{"formula": "LaScAs2O8", "sg": "#119", "xc": "PBE", "mass density [g/cc]": 4.627, "mean nearest-neighbour distance [Å]": 1.829, "unit-cell edge length a [Å]": 7.226, "lattice parameter c [Å]": 6.346, "average distance from La to its 8 nearest neighbors [Å]": 2.455, "average distance from Sc to its 8 nearest neighbors [Å]": 2.329}
{"formula": "Hf2CSi", "sg": "Imm2", "case": "(100) surface, 6.2 Å film", "xc": "PBEsol", "workfunction [eV]": 3.9}
{"formula": "GeC3Si6", "sg": "#8", "case": "neutral vacant Si site (site 6 of 6), 30 atoms/cell", "xc": "PBE+D3", "DOS within ~0.4 eV of EF [states/eV per atom]": 0.175}
{"formula": "Al4PAs2Sb", "sg": "Pmm2", "case": "neutral Sb vacancy, 32-atom cell, from the pure elements", "xc": "r2SCAN", "E_f [eV]": 3.2}
{"formula": "Na3AsSe4", "sg": "#114", "xc": "PET-MAD-S 1.6+D3(BJ) (machine-learned potential)", "cell volume per atom [Å^3/atom]": 24}
{"formula": "CuZn (10-10)", "sg": "#166", "case": "thickness t = 5.3 Å", "xc": "PBEsol", "surface energy [J/m^2]": 1.4}
{"formula": "PdPt3S4", "sg": "#69", "xc": "MACE-MPA-0 (machine-learned potential)", "cell volume per atom [Å^3/atom]": 19}
{"formula": "In4AlP5", "sg": "#160", "xc": "PET-OMat-S (machine-learned potential)", "elastic modulus C44 [GPa]": 29.51, "Poisson's ratio (Hill)": 0.272, "empirically predicted hardness HV [GPa]": 5.049}
{"formula": "tetragonal lanthanum carbide (001)", "sg": "#139", "case": "thickness t = 6.6 Å", "xc": "SevenNet-0 (machine-learned potential)", "surface energy [J/m^2]": 0.7}
{"formula": "Mg8S4Se3Te", "sg": "#156", "case": "neutral vacant S site (site 3 of 4), 48-site supercell, all Δμ = 0 relative to the elemental phases", "xc": "PET-MAD-S 1.6 (machine-learned potential)", "E_f [eV]": 5.0}
{"formula": "Zr5Te4 (110)", "sg": "#87", "case": "thickness t = 15.2 Å", "xc": "PBEsol", "workfunction [eV]": 3.6}
{"formula": "Sb6Se2Te7", "sg": "C2/m", "case": "sheet, 1 layer", "xc": "rev-vdW-DF2", "ionization potential [eV]": 5.3}